First-principles data

Au7Ag2In2 (space group C2/m) was studied in r²SCAN, where its density of states within about 0.4 eV of the Fermi level equals 0.288 states/eV per atom. Within r²SCAN, Ga3InPSb3 (space group Amm2, #38) is found to have a lattice constant a of 4.301 Å, a lattice constant b of 8.570 Å, a lattice constant c of 12.15 Å, a density of 5.340 g/cm³, a mean distance to the nearest neighbour of 2.536 Å and a shortest distance from Sb to its first shell of neighbours of 2.606 Å. Ca2AlGaN2 (space group P4mm) was studied in GGA-PBEsol, where its energy of formation equals -0.86 eV/atom. Sn2FeBa3O9 (space group P-3m1, #164) (at 10 GPa) was studied in PBEsol+DMFT, where its largest lasting moment of a d shell in the paramagnet equals 3.739 μB and its largest instantaneous moment of a d shell equals 3.900 μB. Within GGA-PBEsol, Ni7ScZr (space group Cm, #8) is found to have a density of states within about 0.2 eV of the Fermi level of 0.886 states/eV per atom. Within r2SCAN+D3(BJ), Sb2Ga2SSe5 (space group Cm) is found to have a hole mass (harmonic mean over directions) of 0.436 m_e. InBa5 (space group P4/mmm, #123) was studied in r²SCAN, where its volume equals 57.0 Å³/atom. PdV4 (space group Fmmm, #69) was studied in GGA-PBEsol, where its elastic Debye temperature equals 364.3 K. Cu2Pd5Cr (space group I4/mmm, #139) was studied in GGA-PBEsol (remark: not the ground state), where its energy of formation equals -0.07 eV/atom. Within PET-OMat-S (machine-learned potential), Co2B (space group I4/mcm) (+1% uniaxial strain along [110]) is found to have an energy relative to the unstrained cell of 0.772 meV/atom and a uniaxial stress, positive in tension of 2.921 GPa. Within r2SCAN+rVV10, PbS (space group I4/mmm, #139) is found to have a density of 7.558 g/cm³, a mean distance to the nearest neighbour of 2.970 Å, a lattice constant a of 4.201 Å, a lattice constant c of 5.959 Å and a mean distance from the S site to its first shell of neighbours of 2.970 Å. Experiment gives PbS (Fm-3m) a density of 7.596 g/cm³ (300 K). PbPdI6 (space group R-3m, #166) (+0.75% biaxial strain in the (0001) plane) was studied in HSE, where its calculated band gap equals 0.00 eV. Within GW (G0W0 from PBEsol), an atomically thin sheet of ZrHf4Se10 (+3% biaxial strain in its plane) is found to have a calculated band gap of 2.17 eV. CuCo3TiTa (space group R3m, #160) was studied in MACE-MPA-0 (machine-learned potential), where its volume equals 12.8 Å³/atom. Within r²SCAN, an atomically thin sheet of MgSnSSe (+1.5% biaxial strain in its plane) (remark: doubtful) is found to have an electron affinity of 4.22 eV. Within r²SCAN, orthorhombic SnAg3 (+2% biaxial strain in the (100) plane) (remark: doubtful) is found to have a density of states within about 0.2 eV of the Fermi level of 0.278 states/eV per atom and an energy relative to the unstrained cell of 5.188 meV/atom.